Computed values

AgAu₇ (No. 225), neutral Ag vacancy, 32-atom simulation cell, Ag-rich chemical potentials by PET-OMAD-S (machine-learned potential) → E_f 0.65 eV